{"formula": "AlN₃ScY", "sg": "P3m1, trigonal", "case": "+1.6% uniaxial strain along [1-100]", "xc": "PET-OMat-S+D3(BJ) (machine-learned potential)", "energy relative to the unstrained cell [meV/atom]": 2.320, "uniaxial stress, positive in tension [GPa]": 4.074}
{"formula": "Al₂BaO₆Zr", "sg": "R32, rhombohedral", "xc": "DFT (PBE)", "hole mass (harmonic mean over directions) [m_e]": 1.073}